| crystal | space group | case | functional | remark | result | measured |
|---|---|---|---|---|---|---|
| Sc3SiTe2 | P-3m1, trigonal | - | r2SCAN+rVV10 | - | bulk modulus 70 GPa | - |
| BaCdHf7O16 | R3, rhombohedral | (2-1-13) slab | DFT (r2SCAN) | - | surface energy 0.99 J/m2 | - |
| Li2Mo3S4 | P1 | - | DD-r2SCANH with spin-orbit coupling | - | theoretical band gap 2.09 eV | - |
| CeScSi-type TbTiGe | - | (001) slab | DFT (r2SCAN) | - | surface energy 0.89 J/m2 | - |
| γ-calcium orthogermanate | - | (010) slab | r2SCAN+rVV10 | - | semilocal ionisation energy 5.95 eV; semilocal electron affinity 1.67 eV | - |
| Ag5Hg | Cmmm | - | r2SCAN+rVV10 | - | shear modulus 28 GPa; Young's modulus 77 GPa | - |
| ZrRh3Ge2 | P6_3/mmc, hexagonal | (10-14) slab | DFT (r2SCAN) | - | work function 4.39 eV | - |
| orthorhombic praseodymium gallate | - | - | DFT (r2SCAN) | - | volume 11.7 Å³/atom | - |
| Zr2Ni2Cu | Immm, orthorhombic | (112) slab | RPBE | - | adsorption energy of H by RPBE -0.70 eV; adsorption energy of CO by RPBE -1.601 eV; adsorption energy of H less that of CO by RPBE 0.90 eV | - |
| HfZrAu2Ga2 | P-6m2, hexagonal | (11-23) slab | DFT (r2SCAN) | - | surface energy 1.84 J/m2 | - |
| PbSnS2 | P2_1/m, monoclinic | - | r2SCAN+rVV10 | - | volume 25.3 Å³/atom | - |
| Zr4C3N | R-3m, rhombohedral | - | r2SCAN+rVV10 | - | volume 12.8 Å³/atom | - |
| Fe3Ga2 | R-3m, rhombohedral | B interstitial | DFT (r2SCAN) | - | binding energy of one added B atom -0.39 eV; volume that one added B atom takes up 10.2 Å³; change of the cell's net moment with one B atom added -0.98 μB | - |
| SrZr3N4 | I4/mmm, tetragonal | - | DFT (r2SCAN) | - | density 6.57 g/cm³; energy above competing phases 212 meV/atom; cohesive energy 6.31 eV/atom; states at Fermi level 0.26 per eV per atom | - |
| Sm16RuZn7Sb32 | I-42m, tetragonal | - | r2SCAN+rVV10 | - | bulk modulus 68 GPa | - |
| BaLa2ZnO5 | I4/mcm | - | hybrid DFT (HSE06) | - | net moment 0.00 μB/atom | - |
| Nb2VC2 | R-3m, rhombohedral | (0001) slab | DFT (r2SCAN) | - | work function 4.60 eV | - |
| Sc15RhC8 | P3m1, trigonal | - | DFT (r2SCAN) | - | energy of formation -0.51 eV/atom | - |
| zinc arsenide | P4_2/nmc, tetragonal | - | DFT (r2SCAN) | - | density 5.66 g/cm³; energy above competing phases -61 meV/atom; cohesive energy 2.25 eV/atom | density = 5.578 g/cm³ (D5_9, tetragonal) |
| HfNiAl | P-62m | - | r2SCAN+rVV10 | - | density 9.55 g/cm³; energy above competing phases -65 meV/atom; cohesive energy 5.78 eV/atom; states at Fermi level 0.32 per eV per atom | - |
| La16Pd15ZnSb32 | I-42m | (001) surface | r2SCAN+rVV10 | - | work function 4.46 eV | - |
| MgCd5 | P-62m, hexagonal | - | DFT (r2SCAN) | - | net moment 0.00 μB/atom | - |
| Sr2Pb2CuFeO6 | Pmc2_1, orthorhombic | - | r2SCAN+U | - | bulk modulus 76 GPa | - |
| Cu4Au3Al | Immm, orthorhombic | - | DFT (r2SCAN) | - | energy of formation -0.14 eV/atom | - |
| SnTe2 | P-3m1 | - | vdW-DF3-opt2 | - | theoretical band gap 0.00 eV | - |
| CdSnSbP | Cc | - | r2SCAN+rVV10 | - | volume 29.4 Å³/atom | - |
| Cs3LaV2O8 | P-3m1, trigonal | (01-11) slab | DFT (r2SCAN) | - | surface energy 0.41 J/m2 | - |
| In3Al5O12 | Ia-3d, cubic | - | DFT (r2SCAN) | - | depth of the self-trapped hole's level 2.26 eV; hole self-trapping energy 0.731 eV | - |
| SrRu2Ge2 | I4/mmm, tetragonal | (001) slab | DFT (r2SCAN) | - | surface energy 1.02 J/m2 | - |
| MgZn4Te5 | P3m1, trigonal | - | r2SCAN+rVV10 | - | density 5.27 g/cm³; energy above competing phases 17 meV/atom; cohesive energy 2.72 eV/atom | - |
| Nd2Zr2O7 | Fd-3m | - | r2SCAN+rVV10 | with most of the surface rearranged | elongation of the equilibrium shape 1; flatness of the equilibrium shape 1; share of the equilibrium shape on its main form of face 100 %; mean surface energy of the equilibrium shape 1.49 J/m²; formation energy of a 5 nm particle -3.636 eV per atom; sphericity of the equilibrium shape 0.927 | - |
| Ce4AsS3 | I4/mmm | face: (0 0 1) | DFT (PBEsol) | 100% if the elements aren't told apart | share of the equilibrium shape on its main form of face 67 % | - |